Calculated properties

HSE06 run on SrAg2GeSi in I4mm finished: calculated energy gap = 0.00 eV
PBEsol run on cubic Cu4LiZr in #216, shear strain of +4.5% between the [110] and [001] directions finished: average DOS within approximately ±0.2 eV of the Fermi level = 0.585 states/eV per atom, strain energy = 5.732 meV/atom, shearing stress = 3.030 GPa
HSE06 run on tetragonal Nb2NiRu in #123, in the W2RuNi lattice finished: calculated energy gap = 0.00 eV
r²SCAN+D3(BJ) run on hexagonal BI3 in #176 (remark: without LO-TO splitting) finished: highest phonon wavenumber at q = 0 (without LO–TO splitting) = 686 cm⁻¹
SevenNet-0 (machine-learned potential) run on Hf3TaN in Pm-3m finished: ΔHf = -0.69 eV atom⁻¹
PBEsol run on rhombohedral Ba3NbO8Ta in #160 (remark: doubtful: the cell and its end members may not have kept one structure) finished: ΔE_mix vs. R-3m Ba3Nb2O8 and R-3m Ba3Ta2O8 = 0.027 meV/atom
PBEsol run on tetragonal AuRu2Ti3 in #123 finished: ΔHf = -0.60 eV atom⁻¹
PBEsol run on TaNbNi in Ima2 finished: longitudinal sound velocity vl (polycrystalline) = 5.167 km s⁻¹, transverse acoustic velocity vT in polycrystalline form = 2.512 km s⁻¹, θD^el = 338.9 K